Calculated properties

Within r²SCAN0, ordered Cd$_{0.75}$Hg$_{0.25}$Se (space group R3m, rhombohedral) is found to have a mean atomic volume of 28.6 Å³/atom.